DFT results

* Hf₂GeSiO₈ (space group #82): mBJ (remark: doubtful) harmonic average of the effective mass of holes over crystal directions 1.775 m0
* 2H-MoTe2 (space group P63/mmc), sheet, 3 layers: vdW-DF-cx harmonic average of the effective mass of holes over crystal directions 1.651 m0
* YLuCl₆ (space group #5): LDA (VWN) harmonic average of the effective mass of holes over crystal directions 1.384 m0
* W₃MoSe₄Te₃S (space group #6): GGA-PBEsol harmonic average of the effective mass of holes over crystal directions 1.003 m0
* rhombohedral BiI₃ (space group #148): DFT-LDA harmonic average of the effective mass of holes over crystal directions 1.142 m0
* Sn2SiGeO8 (space group P1): r²SCAN (remark: doubtful) harmonic average of the effective mass of holes over crystal directions 4.824 m0
* InAl₄P₃As₂ (space group #8): PBE+D4 (remark: doubtful) harmonic average of the effective mass of holes over crystal directions 0.435 m0
* MgZnBr₄ (space group #10), 2D sheet, 2 monolayers: PBE+D4 harmonic average of the effective mass of holes over crystal directions 0.905 m0
* skippenite (Bi₂Se₂Te) (space group #166), 2D sheet, 1-layer slab: LDA (VWN) harmonic average of the effective mass of holes over crystal directions 0.669 m0
* Ga₂TeSe (space group #156): r²SCAN harmonic average of the effective mass of holes over crystal directions 0.195 m0
* In₃P₂As (space group #44): GGA-PBEsol (remark: doubtful: the gap is so narrow that the bands may be inverted) harmonic average of the effective mass of holes over crystal directions 0.050 m0
* Ga6P5N (space group P31m): GGA-PBE harmonic average of the effective mass of holes over crystal directions 0.244 m0, GH 54.94 GPa, Young's modulus E in the Hill approximation 135.9 GPa, highest Γ-point phonon frequency of the simulation cell 519.7 cm^-1, E_mix (ref. GaP and GaN, both P3m1) 64.73 meV/atom, Poisson's ratio (Voigt–Reuss–Hill average) 0.237
* Bi2Te2S, sheet: GGA-PBE (remark: doubtful) harmonic average of the effective mass of holes over crystal directions 0.356 m0
* trigonal SbI₃, 2D sheet, 1-layer slab: DFT-LDA harmonic average of the effective mass of holes over crystal directions 1.348 m0
* CsPbBr2Cl (space group P4/mmm): PW91 harmonic average of the effective mass of holes over crystal directions 0.180 m0
* ε-InSe (space group #187), 2D sheet, 3 monolayers: vdW-DF2 harmonic average of the effective mass of holes over crystal directions 1.487 m0
* HfZrTi₆O₁₆ (space group #1): GFN1-xTB (tight binding) (remark: doubtful) harmonic average of the effective mass of holes over crystal directions 1.645 m0
* GaAlSbAs (space group I212121): PBEsol+D3(BJ) harmonic average of the effective mass of holes over crystal directions 0.097 m0
* BaSc₂B₂O₇ (space group #155): r²SCAN harmonic average of the effective mass of holes over crystal directions 2.475 m0, highest Γ-point phonon frequency of the simulation cell 1241 cm^-1
* Sn₄Ge₈Se₃STe₈ (space group #156): RPBE harmonic average of the effective mass of holes over crystal directions 0.135 m0
* LaNO₄ (space group #141): GGA-PBE (remark: doubtful) harmonic average of the effective mass of holes over crystal directions 4.088 m0
* Li2TaNbO6 (space group R-3): GGA-PBEsol harmonic average of the effective mass of holes over crystal directions 1.808 m0
* Cd₃Mg₅S₅Se₃ (space group #8): GGA-PBE (remark: doubtful) harmonic average of the effective mass of holes over crystal directions 0.599 m0
* Ca4F6BrCl (space group Pm): GGA-PBE (remark: doubtful) harmonic average of the effective mass of holes over crystal directions 1.481 m0
* Li₂ScInO₄ (space group #119): GGA-PBEsol harmonic average of the effective mass of holes over crystal directions 0.849 m0, GH 62.57 GPa, Young's modulus E in the Hill approximation 157.2 GPa, second-order elastic constant C11 244.2 GPa, second-order elastic constant C12 141.0 GPa
* In₂Al₃GaN₆ (space group #8): GGA-PBE (remark: doubtful) harmonic average of the effective mass of holes over crystal directions 0.535 m0
* W₂Mo₂Se₃STe₄, 2D sheet: GGA-PBE (remark: doubtful) harmonic average of the effective mass of holes over crystal directions 0.724 m0
* SnSi3O8 (space group Immm): GGA-PBEsol harmonic average of the effective mass of holes over crystal directions 1.325 m0, E_mix (ref. SnO₂ and SiO₂, both P42/mnm) 110.3 meV/atom
* Sr4H3F5 (space group P-43m): PBE+D3(BJ) harmonic average of the effective mass of holes over crystal directions 4.957 m0, highest Γ-point phonon frequency of the simulation cell 894.7 cm^-1, E_mix (ref. SrF₂ and SrH₂, both Fm-3m) 2.485 meV/atom
* MgPbSSe (space group #160): DFT-LDA harmonic average of the effective mass of holes over crystal directions 0.253 m0
* SnGeS₂Se₂ (space group #5): PBEsol+D3(BJ) (remark: doubtful) harmonic average of the effective mass of holes over crystal directions 0.702 m0
* Tl₄O₃ (space group #11), 2D sheet, 2 monolayers: DFT-LDA harmonic average of the effective mass of holes over crystal directions 0.713 m0